DFT results

DFT-PBE run on Si2TaTi (No. 71), antimony-on-silicon substitution, substitution level 1/16 finished: substitution energy = 1.02 eV
DFT-PBEsol run on BN (Cmc21), C substituting for N, under +1% of biaxial strain in the (11-20) plane, 1 in 16 finished: substitution energy = 4.60 eV
DFT-r2SCAN run on In6PAs5 (P3m1), Sb substituting for As (site 2 of 5), 1 in 20 finished: substitution energy = 0.53 eV
MACE-MPA-0 (machine-learned potential) run on AlOs2Ta (No. 225), zinc-on-aluminum substitution, substitution level 1/8 finished: substitution energy = 1.58 eV
rVV10 run on SnCdSeTe (R3m), Ga substituting for Sn, 1 in 7 finished: substitution energy = 0.20 eV
DFT (LDA) run on kesterite-type Cu2GeTe4Zn, lithium-on-zinc substitution, substitution level 1/5 (remark: doubtful: it includes the strain energy of another functional's geometry) finished: substitution energy = -0.64 eV
revPBE run on AsCuNa (No. 194), titanium-on-sodium substitution, substitution level 1/8 (remark: doubtful: it includes the strain energy of another functional's geometry) finished: substitution energy = -0.80 eV
SevenNet-0 (machine-learned potential) run on fluorite-type CoSi2 (Fm-3m), Sn substituting for Si, 1 in 16 finished: substitution energy = 1.27 eV
DFT (LDA) run on LaN3O6 (No. 160), hafnium-on-lanthanum substitution, substitution level 1/5 (remark: doubtful: it includes the strain energy of another functional's geometry) finished: substitution energy = 2.04 eV
revPBE run on CNZr2 (No. 123), scandium-on-zirconium substitution (next to 2 C and 4 N), substitution level 1/16 (remark: doubtful: it includes the strain energy of another functional's geometry) finished: substitution energy = -0.13 eV
SevenNet-l3i5+D3(BJ) (machine-learned potential) run on In3GaSe3S (P3m1), P substituting for S, 1 in 4 finished: substitution energy = 1.78 eV
PBE+D3(BJ) run on Al2GaInO6 (No. 146), zinc-on-aluminum substitution (site 2 of 2), substitution level 1/8 (remark: doubtful: it includes the strain energy of another functional's geometry) finished: substitution energy = 5.90 eV